Simulation summary

6R-TaS2 in R3m, Au substituting for Ta (site 1 of 2), 1 in 8 by HSE06 (remark: doubtful: it includes the strain energy of another functional's geometry) => energy of substitution 4.91 eV